At the DFT-r2SCAN level, ZnAl2P2I2 (P1) (remark: doubtful: it includes the strain energy of another functional's geometry) shows a total energy with respect to the C2 configuration with 50% unlike-atom pairs of 10.13 meV/atom.